Simulation summary

Calculations on gaseous Zr(SH)3⁻ (singlet, rearranged, anion of: tris(sulfanyl)zirconium) with ωB97X-D3(BJ) yield a shortest Zr-S distance of 2.233 Å.